Calculated properties

CdMnS2 (space group P3m1)
functional: r2SCAN meta-GGA
VB1–VB2 splitting in the spin channel of the VBM: 0.01 eV

I2LaO2U (space group P4mm)
functional: r2SCAN+rVV10
VB1–VB2 splitting in the spin channel of the VBM: 0.14 eV

CsRb2CeF6 (space group P21/c)
functional: r2SCAN+U
VB1–VB2 splitting in the spin channel of the VBM: 0.00 eV

CoHNaO7P2 (space group P1)
functional: r2SCAN+U
VB1–VB2 splitting in the spin channel of the VBM: 0.01 eV

CaMoO6Sc2 (space group P1)
functional: r2SCAN+U
VB1–VB2 splitting in the spin channel of the VBM: 0.02 eV

MnO6Pd2 (space group Pnnm)
functional: r2SCAN meta-GGA
VB1–VB2 splitting in the spin channel of the VBM: 0.00 eV

Ba2F11Mn2Rb (space group I4/mmm)
functional: r2SCAN+U
VB1–VB2 splitting in the spin channel of the VBM: 0.00 eV

Li2PuTe4Y (space group P2/m)
functional: r2SCAN+rVV10
VB1–VB2 splitting in the spin channel of the VBM: 0.17 eV

Li2NiGaO4 (space group P2/m)
functional: r2SCAN+U
VB1–VB2 splitting in the spin channel of the VBM: 0.62 eV
absolute energy difference between the majority- and minority-spin VBMs: 0.61 eV

Ag3MnO8P2 (space group P-1)
functional: r2SCAN+U
VB1–VB2 splitting in the spin channel of the VBM: 0.03 eV

F9K3Na2Rh (space group C2/m)
functional: r2SCAN meta-GGA
VB1–VB2 splitting in the spin channel of the VBM: 0.00 eV

F4FeMg (space group Cmmm)
functional: r2SCAN+U
VB1–VB2 splitting in the spin channel of the VBM: 2.01 eV

Ge2LiMnO6 (space group C2/c)
functional: r2SCAN+U
VB1–VB2 splitting in the spin channel of the VBM: 0.75 eV

Br6CaNaU (space group P-31c)
functional: r2SCAN+U
VB1–VB2 splitting in the spin channel of the VBM: 0.00 eV
absolute energy difference between the majority- and minority-spin VBMs: 2.27 eV

Bi5O12Os2 (space group C2/m)
functional: r2SCAN meta-GGA
VB1–VB2 splitting in the spin channel of the VBM: 0.23 eV

Cr2La2O9RaTi (space group Cmmm)
functional: r2SCAN+U
VB1–VB2 splitting in the spin channel of the VBM: 0.00 eV